DFT results

hexagonal La2O3, Al_{La} center, charge -1, spin 1/2, about Cs symmetry, nucleus: La with 7 O at 2.37 to 2.83 Å, 3.9 Å from the atom with the most spin | HSE06 (remark: hardly checked against measurements for such a metal; the cell is far too small for this state; the orbital term is left out, and may be large; the isotropic part lacks core polarization) | ¹³⁹La Fermi contact hyperfine coupling -10.3 MHz | lanthanum-139 axial hyperfine parameter b (with A∥ = a + 2b) 3.30 MHz